| compound | symmetry | system | functional | remark | result |
|---|---|---|---|---|---|
| ordered Zn₀.₅Cd₀.₅S₀.₅Se₀.₃₇₅Te₀.₁₂₅ | Pm, #6 | - | PBEsol | - | electron band mass 0.09 m_e |
| ordered AlP₀.₅Sb₀.₅ | Cm, #8 | (010) face, 4.1 Å thick | HSE06@PBE | - | ionization energy 5.85 eV |
| Au₃In₂Sb | C2/m, #12 | (010) face, 5.2 Å thick | PBEsol | - | work function 4.47 eV |
| Ta₂WNb₃C₃N₃ | P31m, #157 | - | r2SCAN | - | calculated bandgap energy 0.00 eV |
| ordered HfS₁.₅Se₀.₅ | P3m1, #156 | - | HSEsol | - | calculated max. energy gap near EF 1.131 eV; calculated E_LUMO − E_HOMO 1.131 eV |
| TaSiC₂ | P6₃mc, #186 | - | r2SCAN | - | near-Fermi-level density of states (DOS, window half-width ≈ 0.4 eV) 0.311 states/eV per atom |
| AuCu3-type LuPd₃ | - | (111) face, 4.6 Å thick | PBE | doubtful: it includes the strain energy of another functional's geometry | surface energy per unit area 1.36 J m⁻² |
| RuPdGe2 | Pmn21 | - | MACE-MPA-0 (machine-learned potential) | - | average volume per atom 15.7 Å^3/atom |
| Si₂CGe | P3m1, #156 | neutral point defect V_Ge, +2% biaxial epitaxial strain on (0001) (ordered-phase indexing), 36-atom simulation cell | PBEsol | - | near-Fermi-level density of states (DOS, window half-width ≈ 0.4 eV) 0.211 states/eV per atom |
| AlInTeSe | - | sheet | PBEsol | doubtful | ionization energy 5.18 eV |
| CdHgSeTe | P3m1 | (11-20) surface, 8.8 Å film | LDA | - | ionization energy 5.58 eV |
| Co₃Au | Pm3̄m, #221 | - | PBE | - | average volume per atom 12.7 Å^3/atom |